orthorhombic HfZrTi₂Al₃ [Amm2, no. 38] by TM (remark: doubtful: it includes the strain energy of another functional's geometry) => mixing energy relative to Hf₂Ti₂Al₃ and Zr₂Ti₂Al₃ in the P6/mmm structure 0.990 meV/atom
hexagonal ScInAl [P-6m2, no. 187], (11-20) surface, film 7.0 angstroms in thickness by HSE06 hybrid DFT => electron work function 4.24 eV
RbMgSb [P4/nmm], (100) surface, 7.3 Å film by DFT (PBEsol) => computed bandgap 0.66 eV
orthorhombic B₁₀N₈AsP [C222, no. 21] by SG4 => computed bandgap 0.00 eV
orthorhombic Mg₂Pt₃Al [Cmmm, no. 65] by r2SCAN meta-GGA => electronic density of states near the Fermi level (within about 0.4 eV) 0.226 states/eV per atom
YbHg3 [P63/mmc], (0001) surface, 9.9 Å film by mBEEF (remark: doubtful: it includes the strain energy of another functional's geometry) => surface formation energy 0.52 J/m2
orthorhombic NbVO₅ [Pnma, no. 62], H_O (site 3 of 4), 1/20 substitution by HSE06 hybrid DFT (remark: doubtful: a hybrid seldom loses a moment, so this one has probably kept a false state from its start) => computed max. energy gap near EF 3.213 eV, computed occupied-unoccupied gap 0.000 eV, net μ_spin per cell 0.000 μ_B, max. atomic spin moment ms 0.003 μ_B
cubic Cs₂PoI₆ [Fm-3m, no. 225], Bi_Po, 1/4 substitution by r2SCAN meta-GGA => substitution energy 0.09 eV